Simulation summary

formula; system; functional; remark; F-Xe bond distance [Å]; z coordinate relative to the highest non-hydrogen atom of the slab without adsorbate [Å]
hydroxylated monoclinic HfO2(001), with 7.6 bridging OH per nm²; F atom (bonded to Xe) of intact adsorbed XeF2, coverage 0.95 per nm²; r2SCAN+rVV10; at best metastable, as a reacted form is lower; 1.97; 3.7